Calculated properties

## Ti$_3$VC$_2$N$_2$ (space group R3m, #160), -1.5% biaxial strain parallel to (0001)
PET-MAD-S 1.6 (machine-learned potential) results
strain energy: 6.530 meV/atom
average in-plane stress (σ$_{xx}$ + σ$_{yy}$)/2 (tensile > 0): -7.428 GPa

## K$_2$GeWF$_{12}$ (space group Cmmm, #65)
DFT-PBE results
cell volume per atom: 18.3 Å³/atom

## Mn3Fe3Ni2 (space group P4mm)
DFT-PBEsol results
remark: doubtful
ρ$_{calc}$: 8.956 g/cm^3
average nearest-neighbour interatomic distance: 2.421 angstrom
cell length a: 3.453 angstrom
c lattice constant: 6.995 angstrom
mean distance d$_{avg}$ of the 12 nearest atoms from the Fe site: 2.459 angstrom

## D023 HfAl$_3$
DFT-PBEsol results
density of electronic states g(E) within roughly 0.2 eV on either side of the Fermi level: 0.284 states/eV per atom

## K4ZnBiAs (space group R3m), +1% biaxial strain in the (10-10) plane, other dimensions held
HSE06@PBE results
calculated direct gap E$_g$,dir: 0.934 eV

## Ag$_2$CuSn (space group Pmm2, #25)
DFT-PBEsol results
cell volume per atom: 16.8 Å³/atom

## Al$_2$AsP (space group P$\bar{4}$m2, #115)
DFT (LDA) results
calculated band gap: 1.08 eV

## PbCl2, sheet, +0.5% uniaxial strain along a shortest lattice vector
DFT-PBEsol results
strain energy: 0.045 meV/atom
uniaxial stress (tension positive): 0.073 N/m

## SbVSe4 (space group P63/mmc)
vdW-DF-C09 results
remark: doubtful: it includes the strain energy of another functional's geometry
formation energy: -0.31 eV/atom

## Sc$_2$InAlN$_4$ (space group P2/m, #10)
DFT-PBE results
G$_H$: 117.9 GPa
aggregate Young's modulus Y (VRH): 294.8 GPa
Poisson's ratio ν$_H$ in the Hill approximation: 0.251
speed of sound (longitudinal, polycrystalline): 8.150 km/s
transverse elastic wave velocity in the polycrystal: 4.702 km/s

## Ru2Ni (space group P4/nmm), -1% biaxial strain in the (100) plane
DFT-r2SCAN results
density of electronic states g(E) within roughly 0.2 eV on either side of the Fermi level: 1.224 states/eV per atom
strain energy: 4.823 meV/atom
average in-plane stress (σ$_{xx}$ + σ$_{yy}$)/2 (tensile > 0): -5.769 GPa

## Gd$_3$GeSi (space group Cmmm, #65)
PBE+U results
cell length a: 10.88 angstrom
unit-cell edge length b: 10.95 angstrom
c lattice constant: 4.193 angstrom